Calculated properties

Crystal	Space group	Case	Theory	Remark	Result
4H-silicon carbide	-	Te atom occupying a C lattice site, polytype 4H, C_k site, neutral charge state, directional average	HSE06 (partly with r²SCAN force constants) + T-matrix and Boltzmann transport	the same calculation in r2SCAN missed its lab check; from a small supercell, whose images affect the defect strongly	defect density required to reduce the lattice thermal conductivity by 10% at 300 K 8.9e+17 cm^-3; defect density required to reduce the lattice thermal conductivity by 50% at 300 K 2.7e+19 cm^-3
zinc-blende GeSi	F-43m	Nb on Ge's site, ordered model, charge +1, Nb relaxed off the site, no free-carrier scattering	r²SCAN + T-matrix and Boltzmann transport	this method missed its lab check on dopants that give free carriers; the real, disordered material conducts heat much less well	defect density required to reduce the lattice thermal conductivity by 10% at 300 K 3.2e+18 cm^-3; defect density required to reduce the lattice thermal conductivity by 50% at 300 K 4.2e+19 cm^-3
magnesium oxide	-	N atom occupying an O lattice site, defect charge -1, carrier-phonon scattering not included	HSE06 (partly with r²SCAN force constants) + T-matrix and Boltzmann transport	the same calculation in r2SCAN missed its lab check on dopants that give free carriers; the defect's scattering is probably a little low	defect density required to reduce the lattice thermal conductivity by 10% at 300 K 2.2e+20 cm^-3
cubic boron arsenide	-	Co atom occupying a B lattice site, q = -1, 3 unpaired spins, without phonon-carrier scattering	PBEsol (partly with r²SCAN force constants) + T-matrix and Boltzmann transport	the same calculation in r2SCAN missed its lab check on dopants that give free carriers; leaves out scattering by the defect's spin or reorientation; from a small supercell, whose images affect the defect strongly	defect density required to reduce the lattice thermal conductivity by 10% at 300 K 6.1e+17 cm^-3; defect density required to reduce the lattice thermal conductivity by 50% at 300 K 7e+18 cm^-3
cubic diamond (carbon)	-	S substitutional, +1 charge state with 1 unpaired e⁻, excluding scattering by free carriers	HSE06 (partly with r²SCAN force constants) + T-matrix and Boltzmann transport	the same calculation in r2SCAN missed its lab check on dopants that give free carriers; leaves out scattering by the defect's spin or reorientation; from a small supercell, whose images affect the defect strongly; the force constants are rough	defect density required to reduce the lattice thermal conductivity by 10% at 300 K 1.2e+18 cm^-3; defect density required to reduce the lattice thermal conductivity by 50% at 300 K 1.9e+19 cm^-3
gallium arsenide	-	F atom occupying an As lattice site, F relaxes away from the ideal site, net defect charge +2, phonon scattering by carriers not included	r²SCAN + T-matrix and Boltzmann transport	this method missed its lab check on dopants that give free carriers; the defect's scattering is probably a little low	defect density required to reduce the lattice thermal conductivity by 10% at 300 K 4.4e+18 cm^-3; defect density required to reduce the lattice thermal conductivity by 50% at 300 K 6e+19 cm^-3
rutile tin dioxide	-	F atom occupying an O lattice site, q = +1, w/o free-carrier scattering, directional avg.	HSE06 (partly with r²SCAN force constants) + T-matrix and Boltzmann transport	the same calculation in r2SCAN missed its lab check on dopants that give free carriers; the defect's scattering is probably a little low	defect density required to reduce the lattice thermal conductivity by 10% at 300 K 1.1e+20 cm^-3
BN	F-43m	F on N's site, neutral	PBEsol (partly with r²SCAN force constants) + T-matrix and Boltzmann transport	the same calculation in r2SCAN missed its lab check; from a small supercell, whose images affect the defect strongly; rough, as a distortion around the defect is nearly unstable	defect density required to reduce the lattice thermal conductivity by 10% at 300 K 5e+18 cm^-3; defect density required to reduce the lattice thermal conductivity by 50% at 300 K 7.6e+19 cm^-3
cubic boron phosphide	-	Si interstitial defect, uncharged	r²SCAN + T-matrix and Boltzmann transport	this method missed its lab check	defect density required to reduce the lattice thermal conductivity by 10% at 300 K 1.8e+18 cm^-3; defect density required to reduce the lattice thermal conductivity by 50% at 300 K 3.4e+19 cm^-3
aluminum arsenide	-	Zn interstitial defect, defect charge +2, carrier-phonon scattering not included	PBEsol (partly with r²SCAN force constants) + T-matrix and Boltzmann transport	the same calculation in r2SCAN missed its lab check on dopants that give free carriers; the defect's scattering is probably a little low	defect density required to reduce the lattice thermal conductivity by 10% at 300 K 6e+18 cm^-3; defect density required to reduce the lattice thermal conductivity by 50% at 300 K 8.1e+19 cm^-3
alpha-alumina	R-3c, #167	Co atom occupying an Al lattice site, q = -1, 3 unpaired e⁻, directional avg., excl. free-carrier scattering	r²SCAN + T-matrix and Boltzmann transport	this method missed its lab check on dopants that give free carriers; the defect's scattering is probably a little low; leaves out scattering by the defect's spin or reorientation	defect density required to reduce the lattice thermal conductivity by 10% at 300 K 4.7e+19 cm^-3
cubic indium oxide	-	Ga atom occupying an In lattice site, In(S₆) site, q = +2, without phonon-carrier scattering	PBEsol (partly with r²SCAN force constants) + T-matrix and Boltzmann transport	the same calculation in r2SCAN missed its lab check on dopants that give free carriers; the defect's scattering is probably a little low; rough, as an atom is too loosely held to be harmonic	defect density required to reduce the lattice thermal conductivity by 10% at 300 K 1.8e+19 cm^-3; defect density required to reduce the lattice thermal conductivity by 50% at 300 K 3.3e+20 cm^-3